Simulation summary

Q: What does PBE0-D3(BJ)/SMD//B3LYP-D4 give for the aqueous oxidation of the Si-Si bond of Si(OH)F2-SiH3 (a cluster model of silicon) by peracetic acid (3 further explicit waters, etchant at 1 mol/L, multistep oxidation) (remark: this method missed its lab check)?
A: The ΔGRC relative to isolated reactants (T = 25 °C) is 16.3 kJ mol⁻¹, the Gibbs energy of activation for TS1 measured from the separated reactants (Si-O formation and H transfer, 25 °C) is 44.0 kJ mol⁻¹, the free energy of the adduct intermediate relative to the isolated reactants at 25 °C is 37.8 kJ mol⁻¹, the Gibbs energy at 25 °C of the 2nd TS (forming bond Si–O, breaking bonds Si–Si and O–O) minus that of the separated reactants is 41.4 kJ mol⁻¹ and the free energy of the product complex with respect to the isolated reactants at 25 °C is -507.6 kJ mol⁻¹.

Q: What does r²SCAN+rVV10 give for Hf₀.₅Zr₀.₅O₂:La,Ta (6.25 and 6.25 cat%, respectively) in the monoclinic P21/c phase (lattice-matched to the polar phase's (001) plane under 0% biaxial strain, own minimum-energy orientation, cation disorder from a single Hf₁₄Zr₁₄La₂Ta₂O₆₄ SQS)?
A: The CN_eff(Ta) is 6.5, the mean bond distance of Ta to its bonded neighbours is 2.044 Å, the CN_eff(O) is 3.3 and the mean bond distance of O to its bonded neighbours is 2.134 Å.

Task: estimate the rev-vdW-DF2 on r²SCAN+rVV10 geometries result for one HF molecule in SiO₂ (amorphous, low density) (at the migration bottleneck of one glass model, inside a ring with 9 Si and 9 O members, centred 2.56 Å from the nearest atom before gas insertion, tightest contact 2.08 Å from guest H to host O) (remark: not checked against measurements; the glass is a bond-switching model; a lower path may be missing).
Answer: energy barrier for permeation from the gas phase to the highest saddle point on the most favourable path through the glass -0.10 eV and diffusion activation energy ED (maximum along the most favourable pathway through the glass, measured from the most stable site) 0.32 eV

Task: estimate the B2GP-PLYP-D3(BJ)//ωB97X-D3(BJ) result for the gas-phase dissociative ionization e⁻ + GeHMe → GeMe + H⁺ + 2 e⁻ (remark: not checked against measurements).
Answer: thermochemical reaction threshold ΔE(0 K) 16.40 eV

Task: estimate the r²SCAN+rVV10 result for a free-standing (100) film of 6 cation layers cut from rutile (P42/mnm) TiO2 (2×2 cell, with 3 H2O taken up on each face per 54 Å² cell) (remark: not checked against measurements).
Answer: surface excess stress parallel to the cell edge of length 5.90 Å (positive values indicate tension) 1.34 N/m, surface stress perpendicular to the 5.90 Å cell edge (tensile positive) -0.70 N/m and magnitude of the shear component of the surface stress along the 5.90 Å axis 0.01 N/m

Task: estimate the ωB97X-D3(BJ) result for gaseous MoOCl(OtBu)⁻ (doublet, anion of: (tert-butoxo)chlorooxomolybdenum).
Answer: ZPE correction 3.517 eV

Task: estimate the DLPNO-CCSD(T)/CBS//B3LYP-D4 plus ωB97M-V/SMD solvation result for the acid hydrolysis of the Si–C bond in Si(CH₂SiH₃)(OH)₂-CH₂SiH₃ (a cluster model of SiC or SiCO) by H₃O⁺ in aqueous solution (direct reaction in 1 M etchant without forming an adduct, 3 extra explicit solvent waters) (remark: this method missed its lab check; a lower path may exist; probably too high, as the hydronium must stay beside the bond).
Answer: free energy of activation ΔG_act (25 °C, max. rise from reactants or any prior minimum) 164.7 kJ mol⁻¹ and log₁₀(k_TST/s⁻¹) per bond (25 °C, [etchant] = 1 M) -16.1

Task: estimate the r²SCAN-D4//ωB97X-D3(BJ) result for the gas-phase dissociative ionization e⁻ + Ga(NMe3) → Ga⁺ + NMe3 + 2 e⁻ (remark: not checked against measurements).
Answer: thermochemical reaction threshold ΔE(0 K) 6.74 eV

Q: What does ωB97M-V//r²SCAN+rVV10 give for the reaction HfCp2Cl2 → Hf(C5H5)2Cl* + Cl* (HfCp2Cl2 = dichlorobis(cyclopentadienyl)hafnium) on amorphous HfO2 with 6.7 OH per nm² (1.19 nm² cell) (remark: r2SCAN+rVV10 missed its lab check on barriers; a lower path may exist; one patch of a glass that a learned potential made)?
A: The activation barrier from the adsorbed state is 0.60 eV and the ΔETS (vs. separated reactants) is -0.91 eV.

Task: estimate the PBE0-D3(BJ)//ωB97X-D3(BJ) result for the gas-phase dissociative ionization e⁻ + WOF4(AsH3) → WF4(AsH3)⁺ + O + 2 e⁻ (remark: not checked against measurements).
Answer: thermochemical reaction threshold ΔE(0 K) 14.63 eV

Q: What does rev-vdW-DF2 give for Ru(0001) with N at the transition state for inward diffusion (end states: most stable surface site and most stable subsurface site down to 2.15 Å, moving atom: the most weakly adsorbed of 6 N per cell (10.5 nm⁻²), others remain adsorbed)?
A: The height of the nitrogen atom over the uppermost atoms of the pristine surface is 0.33 Å, the minimum N–Ru interatomic distance is 1.82 Å, the distance between N and its nearest N neighbour in the adsorbed layer is 2.89 Å and the Bader net atomic charge Q(N) is -0.89 e.

Task: estimate the transition-state theory on RPBE//r²SCAN+rVV10 result for the reaction AsH3(g) → AsH2* + H* (dissociative adsorption) at the two atoms of one dimer (bare Si and bare Si) on otherwise Br-covered Si(001) with a (2×1) reconstruction (periodic surface cell, 2.36 nm²) (remark: r2SCAN+rVV10 missed its lab check on barriers).
Answer: log10 of the rate constant in s⁻¹ from the adsorbed state at 1000 °C 11.0

Task: estimate the r2SCAN result for an In atom (bonded to 6 O at 2.07 to 2.32 Å) in InGaZnO₄ quenched into the amorphous state at 270 K ps⁻¹ (defect-free, melt-quenched sample 2) (remark: such values missed their lab check, which had only other elements; a learned potential made the glass; the sign means little, as η is near 1).
Answer: QCC C_Q for In-115 276 MHz and asymmetry parameter η of the electric field gradient tensor 0.95

Task: estimate the B2GP-PLYP-D3(BJ)//ωB97X-D3(BJ) result for the gas-phase dissociation GeMe3(OMe) → GeMe2(OMe) + CH3 (remark: not checked against measurements).
Answer: energy required to break the bond at T = 0 K 3.37 eV

Q: What does rev-vdW-DF2 give for splitting of Ir(CH₂CHCH₂)(CO)* into co-products Ir(CH₂CHCH₂)* and CO* on the (211) face of iridium (remark: this method puts whole depositions too far uphill)?
A: The reaction energy with each species adsorbed separately is -0.23 eV.

Task: estimate the ωB97M-V//ωB97X-D3(BJ) result for the gas-phase electron-impact dissociative ionization W(N₂) + e⁻ → N₂⁺ + W + 2e⁻ (remark: not checked against measurements; unsure, as CCSD(T) disagrees; includes a large, rough spin-orbit shift; a ground state's spin is unsure).
Answer: thermochemical reaction threshold ΔE(0 K) 16.69 eV

Task: estimate the HSE06 result for Hf-site Cu (CuHf) in ordered Hf₀.₅Zr₀.₅O₂ [Pc, monoclinic] (polar orthorhombic phase, Hf and Zr in alternate (001) planes, charge 0, spin 3/2, about C1 symmetry, nucleus: O with 1 Cu at 1.96 Å and 2 Zr at 2.03 to 2.15 Å, 1.96 Å from the atom with the most spin) (remark: a lower, rearranged state exists).
Answer: ¹⁷O isotropic hyperfine coupling constant -19.5 MHz, A_dip(¹⁷O) (A∥ = A_iso + 2A_dip) -12.0 MHz, CQ(¹⁷O) -5.23 MHz, ηQ 0.43, Voronoi spin population of the atom 0.214 electrons and local s-channel spin population (PAW-sphere projection) 0.008 electrons

Task: estimate the optB88-vdW//rev-vdW-DF2 result for CH₃C(CH)N(ads) on Co(0001) (remark: the same calculation in rev-vdW-DF2 missed its lab check).
Answer: formation energy referenced to gas-phase CH₄, NH₃ and H₂ 2.75 eV

Task: estimate the ωB97M-V//ωB97X-D3(BJ) result for the gas-phase reaction PdI₂⁻ → PdI + I⁻ (remark: not checked against measurements; unsure, as CCSD(T) disagrees).
Answer: energy change on dissociation at 0 K 2.47 eV

Q: What does r²SCAN+rVV10 give for lone magnesium atom on a free-standing one-layer 1T-HfSe₂ membrane with one missing Se atom in the top face (remark: this method missed its lab check; may not be converged)?
A: The transition-state energy for penetration relative to the free atom is 1.00 eV, the E_f of the penetration transition state (μ_Mg = bulk Mg) is 2.81 eV and the ETS for penetration vs. adatom on the pristine sheet is 2.31 eV.

Q: What does PBEsol give for a single Ru adatom on Mo(110) with Cu in a quarter of its top layer (remark: the same calculation in r2SCAN+rVV10 missed its lab check on metal adatoms; the added element's arrangement is assumed)?
A: The Eb of the adatom relative to the free atom (negative = bound) is -7.006 eV.

Task: estimate the r2SCAN result for an In atom (with a share of the trapped electrons; neighbours O at 2.16, 2.23, 2.33 and 2.55 Å; nearest metal In at 3.20 Å; 3.32 Å from the defect) at interstitial H (charge -1; as a hydroxyl; nearest metals In at 2.5 Å, In at 2.8 Å, In at 2.8 Å, Ga at 2.8 Å and Zn at 2.9 Å) in amorphous multicomponent oxide with In, Ga and Zn cations in a mole ratio of 10:1:1 (remark: such values missed their lab check, which had only other elements; a learned potential made the glass; it may ionize in a larger cell; metals trap two of the electrons, and in HSE06 such forms are almost never as stable as charge +1; includes a lasting rearrangement of the glass).
Answer: QCC C_Q for In-115 -289 MHz and asymmetry parameter η of the electric field gradient tensor 0.53

Q: What does r²SCAN on HSE06 geometries give for an interstitial Ta atom (Taᵢ) in 4H-SiC (4H polytype, charge 0, spin 1/2, about C3v symmetry, nucleus: Si with 4 C at 1.87 to 1.89 Å, 3.68 Å from the atom with the most spin, mean of 3 alike)?
A: The Voronoi spin population of the atom is 0.005 electrons.

Task: estimate the r²SCAN+rVV10 result for the reaction Si-CH3 + CH3OH → Si-OCH3 + CH4 of one molecule with one Si-CH3 bond in methyl-terminated OSG (SiCOH) with Me/Si ≈ 0.67 (Si₂₇C₁₈O₄₅H₅₄ cell) (at one 1.83 Å bond picked for a low transition state, with the attacked Si bonded to 3 O and 1 C, and the leaving C to 3 H and 1 Si at angles of 111°, 111° and 111° to the bond, before the molecule comes) (remark: the glass is a bond-switching model).
Answer: QTAIM charge of the attacked Si center 3.15 e and Bader charge of the leaving carbon -0.69 e

Q: What does rev-vdW-DF2 give for SiO on Al/Ir-terminated IrAl(110) (remark: this method missed its lab check; a pose that displaces a surface atom is lower)?
A: The adsorbate binding energy (negative = attractive) is -2.78 eV and the formation energy referenced to gas-phase H₂O, SiH₄ and H₂ is -1.47 eV.

Task: estimate the PBE0-D3(BJ)//ωB97X-D3(BJ) result for gas-phase negative ion formation via e⁻ + RuO(OH) → Ru(OH)⁻ + O (remark: not checked against measurements; a ground state's spin is unsure).
Answer: thermochemical reaction threshold ΔE(0 K) 4.13 eV

Q: What does ωB97M-V//ωB97X-D3(BJ) give for the gas-phase silylation Rh(C2H4)2(acac) + SiH4 → Rh(C2H4)2(SiH3) + Hacac (Hacac: acetylacetone (enol), acac: acetylacetonate) (remark: not checked against measurements)?
A: The singlet TS enthalpy at 298 K with respect to the isolated reactants (step 2 of 2) is 106.8 kJ mol⁻¹.

Q: What does RPBE//rev-vdW-DF2 give for Cl overlayer of adatoms on Si-terminated Mo₃Si(110) (cell cross-section 1.35 nm^2) (remark: not checked against measurements; the surface itself rearranges)?
A: The average formation energy per adsorbed species at 10.3 per square nanometre, relative to Cl₂ in the gas phase is -1.18 eV and the average formation energy per adsorbed species at 11.8 per square nanometre, relative to Cl₂ in the gas phase is -0.99 eV.

Task: estimate the a collision-limit estimate on ωB97M(2)//PBE0-D3(BJ) result for the gas-phase reaction InCl2Br → InClBr + Cl (remark: not checked against measurements).
Answer: log₁₀ of the upper-bound high-pressure-limit rate coefficient in s⁻¹ at 200 °C -22.5, log₁₀ of the upper-bound high-pressure-limit rate coefficient in s⁻¹ at 300 °C -15.5 and log₁₀ of the upper-bound high-pressure-limit rate coefficient in s⁻¹ at 400 °C -10.7

Task: estimate the r2SCAN result for a Ga atom (bonded to 5 O; 3.55 Å from the defect) at an O vacancy (charge +2; the missing O was bonded to 2 In and 2 Ga; nearest metals Ga at 2.3 Å, In at 2.3 Å, Ga at 2.6 Å, In at 2.6 Å and In at 3.4 Å) in amorphous In-Ga-Zn oxide (In:Ga:Zn = 4:2:3) (remark: not checked against measurements; a learned potential made the glass; without the cell's charged background, about 0.2 eV higher per unit of positive charge; with the core hole its sign may differ).
Answer: Ga 1s binding energy shift in the initial-state approximation, relative to the Ga mean in the pristine film -0.31 eV and change in the atom's initial-state Ga 1s binding energy on introducing the defect 0.04 eV

Q: What does r²SCAN+rVV10 give for one Ti atom on free-standing pristine monolayer 1T-HfS2 (where it lands)?
A: The QTAIM charge of Ti is 1.35 e, the atomic moment of titanium by Hirshfeld analysis is 1.40 μB, the total magnetic moment is 2 μB, the shortest Ti-S distance is 2.33 Å and the shortest Ti-Hf distance is 3.13 Å.

Q: What does r2SCAN give for Si3Ge (P-4m2) with Bi on 6.25% of the Ge sites (7.5×10²⁰ cm⁻³) (ordered alloy, periodic array of neutral dopants, at the undoped r2SCAN lattice, no spin-orbit coupling) (remark: the same calculation in HSE06 missed its lab check)?
A: The calculated bandgap shift of the undoped host with the same number of added electrons and a uniform compensating background is -0.001 eV.